DFT results

- 4H-SiC covered by a-Ba$_{0.7}$Si$_{0.3}$O$_{1.3}$: r2SCAN with hybrid band edges (remark: a learned potential made the glass) valence band step from the insulator to the semiconductor 1.337 eV